compound, space group, theory, remark, net magnetization [μB/atom]
gamma-TeO2, P2_12_12_1, r2SCAN, -, 0.00
NpCoP, P-6m2, r2SCAN, -, 1.01
CaGeIrO5, C2/c, r2SCAN, -, 0.00
La2Hf2N7, C2/m, r2SCAN, -, 0.00
LiMn2F6, P2_1/c, r2SCAN, -, 1.00
TlTiCl3, Cmcm, r2SCAN+U+rVV10, -, 0.00
Li4PbO4, Cmcm, HSE06, -, 0.00
NaLi2MgAlS4, P21, r2SCANh, -, 0.00
Ta5Zn18, I4mm, r2SCAN, -, 0.00
Sb6O13, Imm2, r2SCAN, -, 0.00
KMo4S8, P-6m2, r2SCAN, -, 0.00
CaAgI3, R-3m, r2SCAN+rVV10, -, 0.00
BaMg2Sb2, P-3m1, HSEsol, -, 0.00
Ba2MgF6, I4/mmm, r2SCAN, -, 0.00
KCr2Te2, I4/mmm, PBE, -, 0.00
Tb2Mo4Al3B6, R-3m, PBE, 4f moments left out, 0.00